Simulation summary

With HISS, we obtain for an O vacancy with added H near the interface of amorphous HfO2 on amorphous In3GaZn2O8 (0.8 Å into the amorphous HfO2 from interface 1) (remark: one site in one model; shallow levels aren't counted; the passivant doesn't stay bonded at the defect; the defect moves or rebonds away from this site) an equilibrium charge state over the entire bandgap of amorphous In3GaZn2O8 of 3 e.

Calculations on substitutional Ge on an In site with added H near the amorphous Al2O3/amorphous In3GaZn2O8 interface (2.3 Å into the a-In3GaZn2O8 from interface 1) with HISS (remark: one site in one model; shallow levels aren't counted) yield an equilibrium charge state over the entire bandgap of amorphous In3GaZn2O8 of 2 e.